{"formula": "ThPt4Ge12", "sg": "Im-3", "case": "Au substituting for Pt, 1 in 8", "xc": "optB88-vdW", "electronic density of states near the Fermi level (within about 0.4 eV) [states/eV per atom]": 0.423}
{"formula": "wurtz-kesterite SnZnLi2Se4", "case": "Ag_{Li} (site 1 of 2), sublattice concentration 1/8", "xc": "r²SCAN", "substitution energy E_sub [eV]": 2.0}